Calculated properties

an isolated pair of neutral B and Na atoms, lowest electronic state found, classical scattering by the repulsive part of the potential, Na striking B at rest, by laboratory energy | scalar-relativistic r2SCAN (remark: not checked against measurements) | Sn(E = 313 eV) 194 eV Å² | Sn(E = 938 eV) 294 eV Å² | Sn(E = 3127 eV) 371 eV Å² | Sn(E = 9380 eV) 358 eV Å²
isolated system of one neutral rubidium atom and one neutral platinum atom, lowest electronic state found, classical scattering by the repulsive part of the potential, Rb striking Pt at rest, by laboratory energy | scalar-relativistic r2SCAN (remark: not checked against measurements) | Sn(E = 144 eV) 304 eV Å² | Sn(E = 431 eV) 603 eV Å² | Sn(E = 1438 eV) 1160 eV Å² | Sn(E = 4314 eV) 1920 eV Å²
isolated system of two neutral silicon atoms, lowest electronic state found, classical scattering by the repulsive part of the potential, Si striking Si at rest, by laboratory energy | scalar-relativistic r2SCAN (remark: not checked against measurements) | Sn(E = 200 eV) 273 eV Å² | Sn(E = 600 eV) 437 eV Å² | Sn(E = 2000 eV) 677 eV Å² | Sn(E = 6000 eV) 803 eV Å²
isolated system of one neutral iron atom and one neutral silver atom, lowest electronic state found, classical scattering by the repulsive part of the potential, Fe striking Ag at rest, by laboratory energy | scalar-relativistic r2SCAN (remark: not checked against measurements) | Sn(E = 152 eV) 278 eV Å² | Sn(E = 455 eV) 516 eV Å² | Sn(E = 1518 eV) 951 eV Å² | Sn(E = 4553 eV) 1540 eV Å²
an isolated pair of neutral Ni and Y atoms, lowest electronic state found, classical scattering by the repulsive part of the potential, Ni striking Y at rest, by laboratory energy | scalar-relativistic r2SCAN (remark: not checked against measurements) | Sn(E = 166 eV) 290 eV Å² | Sn(E = 498 eV) 562 eV Å² | Sn(E = 1660 eV) 1080 eV Å² | Sn(E = 4981 eV) 1700 eV Å²
isolated system of one neutral hydrogen atom and one neutral sodium atom, lowest electronic state found, classical scattering by the repulsive part of the potential, H striking Na at rest, by laboratory energy | scalar-relativistic r2SCAN (remark: not checked against measurements) | Sn(E = 104 eV) 3.92 eV Å² | Sn(E = 313 eV) 4.64 eV Å² | Sn(E = 1044 eV) 4.41 eV Å²
isolated system of one neutral boron atom and one neutral indium atom, lowest electronic state found, classical scattering by the repulsive part of the potential, In striking B at rest, by laboratory energy | scalar-relativistic r2SCAN (remark: not checked against measurements) | Sn(E = 1162 eV) 468 eV Å² | Sn(E = 3486 eV) 792 eV Å² | Sn(E = 11621 eV) 1230 eV Å² | Sn(E = 34864 eV) 1560 eV Å²
isolated system of one neutral cobalt atom and one neutral bismuth atom, lowest electronic state found, classical scattering by the repulsive part of the potential, Co striking Bi at rest, by laboratory energy | scalar-relativistic r2SCAN (remark: not checked against measurements) | Sn(E = 128 eV) 209 eV Å² | Sn(E = 385 eV) 403 eV Å² | Sn(E = 1282 eV) 748 eV Å² | Sn(E = 3846 eV) 1240 eV Å²